Calculated properties

F-modified monoclinic ZrO2(001) carrying 7.5 bridging F per nm², after each of 2.8 O per nm² was replaced by 2 F (surface unit cell of 1.07 nm²) was studied in r²SCAN+rVV10 (remark: a rebuilt layer, which a real surface needn't reach), where its number of broken back bonds in the cell equals 2.
Within r²SCAN+rVV10, initially clean Rh(111) after adsorption of 1.3 Br atoms per nm² (surface unit cell of 0.75 nm²) (remark: its electronic state is in doubt; r2SCAN+rVV10's magnetism here may be an artefact) is found to have a number of broken back bonds in the cell of 0.
4H polytype SiC(11-20), adsorbed O coverage 7.5 nm⁻² on the initially clean surface (surface unit cell of 1.07 nm²) was studied in r²SCAN+rVV10 (remark: a rebuilt layer, which a real surface needn't reach), where its number of broken back bonds in the cell equals 14.
Within r²SCAN+rVV10, the initially bare anatase TiO2(001) surface at an adsorbed HCl coverage of 1.6 nm⁻² (surface unit cell of 1.28 nm²) (remark: a rebuilt layer, which a real surface needn't reach; the starting surface has a lower form) is found to have a number of broken back bonds in the cell of 2.
Within r²SCAN+rVV10, initially bare Au(111), after adsorbing 13.7 O per nm² (0.87 nm² cell) (remark: a rebuilt layer, which a real surface needn't reach) is found to have a number of broken back bonds in the cell of 25.
Br-substituted a-Al2O3 (initially bare, 2.7 O nm⁻² replaced, 2 Br for each) (surface unit cell of 1.11 nm²) was studied in r²SCAN+rVV10 (remark: a rebuilt layer, which a real surface needn't reach; one patch of a glass that a learned potential made), where its number of broken back bonds in the cell equals 1.
the HfN(100) surface carrying 9.8 adsorbed fluorine atoms per nm², with no adsorbates beforehand (surface unit cell of 0.81 nm²) was studied in r²SCAN+rVV10 (remark: a rebuilt layer, which a real surface needn't reach; r2SCAN+rVV10's magnetism here may be an artefact), where its number of broken back bonds in the cell equals 5.
Within r²SCAN+rVV10, OH-terminated MgO(111) (initial bridging hydroxyl density 13.1 nm⁻²) with HCl adsorbed at a coverage of 4.4 nm⁻² (surface unit cell of 0.92 nm²) (remark: a rebuilt layer, which a real surface needn't reach) is found to have a number of broken back bonds in the cell of 6.
Within r²SCAN+rVV10, the InP(110) surface carrying 8.2 adsorbed iodine atoms per nm², with no adsorbates beforehand (surface unit cell of 1.47 nm²) (remark: a rebuilt layer, which a real surface needn't reach) is found to have a number of broken back bonds in the cell of 8.
Within r²SCAN+rVV10, diamond(111), with one H on each top C atom, after adsorbing 2.3 H per nm² (0.88 nm² cell) (remark: a rebuilt layer, which a real surface needn't reach) is found to have a number of broken back bonds in the cell of 1.
Within r²SCAN+rVV10, initially bare Ir(100), after adsorbing 3.4 F per nm² (1.18 nm² cell) is found to have a number of broken back bonds in the cell of 0.
Within r²SCAN+rVV10, GaN(10-10) (initially clean) + 9.1 HBr(ads) per nm² (surface unit cell of 0.99 nm²) (remark: a rebuilt layer, which a real surface needn't reach) is found to have a number of broken back bonds in the cell of 5.
initially bare Mo(211), after adsorbing 6.2 Br per nm² (0.97 nm² cell) was studied in r²SCAN+rVV10 (remark: r2SCAN+rVV10's magnetism here may be an artefact), where its number of broken back bonds in the cell equals 0.
the (10-10) face of β-Si3N4 (4.5 NH2 + 4.5 NH per nm²) after adsorption of 4.5 HCl per nm² (surface unit cell of 1.32 nm²) was studied in r²SCAN+rVV10, where its number of broken back bonds in the cell equals 0.